We ran HSE06 on r2SCAN geometries on an O atom (bonded to 2 In and 2 Ga; 3.32 Å from the defect) at an O vacancy (charge +2; the missing O was bonded to 2 In and 2 Ga; nearest metals In at 1.8 Å, Ga at 2.1 Å, In at 2.2 Å, Ga at 2.6 Å and Ga at 3.4 Å) in amorphous InGaO_x (In/Ga = 2/1) (remark: such values missed their lab check; a learned potential made the glass; includes a lasting rearrangement of the glass) and found that its nuclear quadrupole coupling constant C_Q of ¹⁷O is 1.60 MHz.
When the reaction O-AlEt2* + H2O2 → O-AlEt(OOH)* + C2H6 (co-reactant's ligand exchange; following O-H* + AlEt3 → O-AlEt2* + C2H6; the grafted Al is bonded to one O and one OH of the surface) on α-cristobalite SiO2(101) with 4.9 single silanols per nm² (1.63 nm² cell) is calculated with r2SCAN+rVV10 (remark: includes a rearrangement of the surface), the ΔE_ZPE for reactant adsorption before reaction is 0.08 eV.
We ran TASK on r2SCAN geometries on 4H-SiC (P63mc) with Mg on 2.78% of the Si sites (1.3×10²¹ cm⁻³) (periodic array of neutral dopants, site beside 4 C (quasi-cubic), at the undoped r2SCAN lattice, site symmetry 3m, no spin-orbit coupling) (remark: not checked against measurements; another form is close in energy, and other methods may prefer it; the valence band edge is ill-defined) and found that its calculated lowest min.-spin in-gap IB mean energy, E − E_VBM is 0.36 eV, its calculated lower edge of the lowest minority-spin in-gap impurity band relative to the VBM is 0.21 eV, its calculated minority-spin lowest impurity band in the gap, top above the valence band maximum is 0.72 eV, its occupancy f of the lowest minority-spin impurity band (IB) in the gap is 5.0 %, its Mg contribution to the lowest impurity band within the band gap, minority-spin channel is 5 % and its contribution of the neighbors of Mg to the lowest minority-spin impurity band in the gap is 45 %.
We ran ωB97X-D3(BJ) on the gas-phase ligand exchange TaCp(CO)4 + AlH3 → TaH(CO)4 + AlH2Cp and found that its reaction entropy ΔSr (298 K, 1 bar) is 37.2 J/(mol K) and its change in zero-point energy on reaction is -2.2 kJ mol⁻¹.
We ran harmonic transition-state theory on rev-vdW-DF2 on Al(CH3)2Cl* + NiCl2* → Al(CH3)2Cl2* + NiCl* on NiAl(110) (Al/Ni termination) (remark: this method missed its lab check on barriers; further bonds break past the saddle) and found that its common logarithm of the rate constant of the forward reaction in s⁻¹ per site, at 200 °C and unit coverages is 9.7, its common logarithm of the rate constant of the forward reaction in s⁻¹ per site, at 300 °C and unit coverages is 10.1, its common logarithm of the rate constant of the forward reaction in s⁻¹ per site, at 400 °C and unit coverages is 10.5 and its log10 of the backward rate constant in site⁻¹ s⁻¹ at 300 °C and unit coverages is 11.7.
We ran HSE06-D3(BJ)//r2SCAN+rVV10 on a neutral In atom on Si's site in clean Si(001)-(2×1) surface, εxx = εyy = +1.5% (periodic surface cell, 2.44 nm²) (remark: r2SCAN+rVV10 missed its lab check; a bare dimer is flat rather than buckled in some state; includes a rearrangement of the surface; its electronic state is in doubt; may include the trapping of the dopant's carrier; on this stretched face a flat dimer may be lower) and found that its energy change on moving the atom from the ninth to the second layer is -1.01 eV, its segregation energy from layer 9 to layer 3 (beneath a dimer row), negative if favorable is -0.93 eV and its ΔE_seg (L9 → L4, sub-dimer-row site), <0 favourable is -0.71 eV.
When Si on Sb's site next to interstitial H in zinc-blende GaSb in F-43m (charge 0, C3v symmetry, local vibrational mode: the 4th highest of 4) is calculated with DFT-r2SCAN, the isotopic shift Δν in the harmonic approximation (³⁰Si relative to ²⁸Si at the Si atom of the defect) is -8.1 cm-1.
We ran DD-r2SCAN on the complex formed by an oxygen vacancy defect and lanthanum incorporated on the aluminum sublattice in corundum (aluminium oxide) (M_tot = 0 μ_B at q = +2, M_tot = 1 μ_B at q = +1, metastable state at q = +1) (remark: such values missed their lab check) and found that its lattice relaxation energy in charge state +2, starting from the relaxed structure of charge state +1 is 1.54 eV, its Huang–Rhys factor in charge state +2, starting from the geometry of charge state +1 is 26, its effective mode energy in charge state +2, one-dimensional +2/+1 configuration coordinate is 52 meV, its lattice relaxation energy in charge state +1, starting from the relaxed structure of charge state +2 is 1.50 eV, its Huang–Rhys factor in charge state +1, starting from the geometry of charge state +2 is 25 and its effective mode energy in charge state +1, one-dimensional +2/+1 configuration coordinate is 52 meV.
We ran r2SCAN+rVV10 on the band of the antisymmetric N-C stretch of CH2 bonded to C and N (mixed with the rock of CH3 bonded to C; one mode per cell) at the reacting site before the step O-SiH2(NEt2)* + H2O → O-SiH2(OH)* + HNEt2 (earlier: SiH2(NEt2)2 binds at O-H and loses NEt2 as HNEt2) on OH-terminated amorphous InGaZnO4 (6.9 OH nm⁻²) (supercell cross-section 1.2 nm²) (remark: not checked against measurements; one small patch, and a learned potential made the glass) and found that its per-cell infrared absorption intensity for light polarized normal to the surface is 15 km/mol.
We ran HSE06 on r2SCAN geometries on a Zn atom (bonded to 4 O; 3.20 Å from the defect) at an O vacancy with one H 2.6 Å away (charge -1; as H on metal; the missing O was bonded to 1 Ga and 2 Zn; the metals nearest to the vacant site are Zn at 1.4 Å, Zn at 1.5 Å, Zn at 1.8 Å, Ga at 2.5 Å and Zn at 2.9 Å) in amorphous GaZnO_x (Ga/Zn = 1/5) (remark: such values missed their lab check; a learned potential made the glass; it may ionize in a larger cell; metals trap two of the electrons, and in HSE06 such forms are almost never as stable as charge +1) and found that its ⁶⁷Zn quadrupole coupling constant (C_Q) is 9.9 MHz.
When a Zn atom (bonded to 4 O at 1.95 to 2.02 Å) in amorphous In-Ga-Zn oxide (In:Ga:Zn = 2:1:3) (defect-free, quenched sample 4) is calculated with HSE06 on r2SCAN geometries (remark: such values missed their lab check; a learned potential made the glass), the ⁶⁷Zn quadrupole coupling constant (C_Q) is 14.0 MHz.
We ran DFT-r2SCAN on W on Zn's site with added H near the interface of amorphous Al2O3 on amorphous InGaZn4O7 (0.0 Å into the amorphous Al2O3 from interface 1) (remark: one site in one model; one charge is only metastable; the passivant doesn't stay bonded at the defect; a lower electronic state wasn't relaxed; includes a wider rearrangement of the stack; its depth differs with its charge; the same calculation in HSE06 missed its lab check) and found that its +2/+1 CTL referenced to the VBM of amorphous InGaZn4O7 is 2.87 eV.